DFT results

| crystal | symmetry | case | functional | remark | substitutional energy [eV] |
|---|---|---|---|---|---|
| Br5 Cs2 S1 Ta1 | I4mm, #107 | Cl_Br center (site 2 of 2), 1 out of 20 | PET-OMat-S (machine-learned potential) | - | -0.6 |
| Ge1 Pd2 Si1 | P4mm, #99 | Pt_Pd center (10-fold site), 1 out of 16 | r2SCAN | - | -0.2 |
| intermetallic Ag4Cu3Al | R3m, #160 | Au_Ag center (site 1 of 4), 1 out of 16 | r2SCAN | - | -0.3 |
| KNa2YCl6 | R3 | Se substituting for Cl (site 1 of 2), 1 in 18 | MACE-MPA-0 (machine-learned potential) | - | 2.4 |
| Br4 Cl2 Te1 Tl2 | C2/m, #12 | Pb_Tl center, 1 out of 8 | LDA | doubtful: it includes the strain energy of another functional's geometry | 0.9 |
| scandium copper indium oxide ScCu2InO4 | C2/m, #12 | Cd_Cu center (site 2 of 3), 1 out of 8 | PBEsol | - | 0.4 |
| zirconium zinc nitride Zr2ZnN | R-3m, #166 | Hf_Zr center, 1 out of 14 | PET-MAD-S 1.6 (machine-learned potential) | - | 0.0 |
| magnesium telluride MgTe | R-3m, #166 | As_Te center, 1 out of 14 | HSE06+D3(BJ) | doubtful: it includes the strain energy of another functional's geometry | 2.0 |
| As8 B2 Ga3 In3 | Pm, #6 | Si_In center (site 1 of 3), 1 out of 6 | HSE06 | doubtful: it includes the strain energy of another functional's geometry | 1.1 |
| barium chromium oxide Ba3Cr2O8 | R-3m, #166 | W_Cr center, 1 out of 4 | PBEsol | doubtful | -0.3 |
| 2H-NbS2 | - | I_S center, 1 out of 16 | HSE06 | doubtful: it includes the strain energy of another functional's geometry | -0.2 |
| Sc3InAl2N6 | Pmmm | Si substituting for Al, 1 in 8 | MACE-MPA-0 (machine-learned potential) | - | 1.0 |